DFT results

Compound; Symmetry; Theory; Result
PaSc3Rb3Te8; R-3m, rhombohedral; r²SCAN+rVV10; "distance to the next valence band of its spin 0.80 eV; distance to the valence top of the other spin 0.70 eV"
Rb2MoSe2S; C2/m; r²SCAN+rVV10; distance to the next valence band of its spin 1.23 eV
C10H12CoNO7P; P-1; r²SCAN+rVV10; distance to the next valence band of its spin 0.04 eV
K2PaBr2Cl4; I4/mmm; r²SCAN+rVV10; "distance to the next valence band of its spin 2.81 eV; distance to the valence top of the other spin 2.84 eV"
V2Cu2O7; Fdd2, orthorhombic; r²SCAN; distance to the next valence band of its spin 0.00 eV
CrHgTeO6; C2/c, monoclinic; r²SCAN; distance to the next valence band of its spin 0.00 eV
MgCuO2; I41/amd, tetragonal; r²SCAN; distance to the next valence band of its spin 0.03 eV
Ni4Ta2O9; P-3c1; r²SCAN+U; distance to the next valence band of its spin 0.00 eV
IrGaCa2O6; P21/c, monoclinic; r²SCAN; distance to the next valence band of its spin 0.00 eV
LaOsO5; C2/c; r²SCAN; distance to the next valence band of its spin 0.98 eV
Fe2Cs3Br9; P63/mmc, hexagonal; r²SCAN+U+rVV10; distance to the next valence band of its spin 0.00 eV
ZnMnGe2O6; C2/c; r²SCAN+U; distance to the next valence band of its spin 0.12 eV
CuSr2O2F2; I4/mmm, tetragonal; r²SCAN; distance to the next valence band of its spin 1.04 eV
ReBaO4; I41/a, tetragonal; r²SCAN; distance to the next valence band of its spin 0.00 eV
C10H11Cl4CuN3; P-1, triclinic; r²SCAN+rVV10; distance to the next valence band of its spin 0.20 eV
Cr2MnSe4; C2/m, monoclinic; r²SCAN; distance to the next valence band of its spin 0.21 eV
NiTlSbCl6; P312, trigonal; r²SCAN+U+rVV10; distance to the next valence band of its spin 0.10 eV
Fe5Li7O12; C2, monoclinic; r²SCAN+U; distance to the next valence band of its spin 0.02 eV
NbCrCaSrO6; Pc, monoclinic; r²SCAN+U; distance to the next valence band of its spin 0.00 eV
TiV3Sb2P6O24; P1, triclinic; r²SCAN+U; "distance to the next valence band of its spin 0.86 eV; distance to the valence top of the other spin 2.58 eV"
BaMoP2O8; C2/m, monoclinic; r²SCAN+U; distance to the next valence band of its spin 0.37 eV
Ca3CoRhO6; P-1; r²SCAN+U; distance to the next valence band of its spin 0.01 eV
TaTl2Br2Cl4; C2/m, monoclinic; r²SCAN+rVV10; distance to the next valence band of its spin 2.43 eV
NiSbBO5; C2/c, monoclinic; r²SCAN+U; distance to the next valence band of its spin 0.27 eV
ScFeAg2O4; P-3m1, trigonal; r²SCAN+U; distance to the next valence band of its spin 0.00 eV
VNbO4; P2/c, monoclinic; r²SCAN+U; distance to the next valence band of its spin 0.00 eV
double perovskite FeSr2SbO6; P21/c, monoclinic; r²SCAN+U; distance to the next valence band of its spin 0.17 eV
GeVB2O6; R-3, rhombohedral; r²SCAN+U; distance to the next valence band of its spin 0.17 eV
pyrite-type NiSe2; Pa-3, cubic; r²SCAN; distance to the next valence band of its spin 0.00 eV
In2MnBiS6; P-1, triclinic; r²SCAN; distance to the next valence band of its spin 0.03 eV
RbCoPuCl6; C2; r²SCAN+U+rVV10; "distance to the next valence band of its spin 0.15 eV; distance to the valence top of the other spin 2.11 eV"
Be3Mn4Ge3O12S; P-43n; r²SCAN+U; distance to the next valence band of its spin 0.00 eV